Simulation summary

Within vdW-DF-cx, Sb substituting for Ge in Ca3GeO [Imma] (1 in 6) (remark: doubtful: it includes the strain energy of another functional's geometry) is found to have a substitution energy of -0.47 eV. Within LDA, O substituting for N (next to 2 In and 4 Sc) in ScInN2 [P4/mmm] (1 in 16) (remark: doubtful: it includes the strain energy of another functional's geometry) is found to have a substitution energy of -2.48 eV.